Simulation summary

We ran RPBE on the (001) surface of NiCu4Zn [C2] and found that its ΔE_ads of undissociated H2 at the RPBE level is -0.14 eV.
We ran RPBE on a Co1 Ge2 Th1(1 3 1) slab [Cmcm, No. 63] and found that its ΔE_ads of undissociated H2 at the RPBE level is -0.10 eV.